Np2S3 (Pnma): theory against experiment

Density. Experiment gives 8.9 g/cm³ (orthorhombic). Calculations give 8.21 g/cm³ with r2SCAN.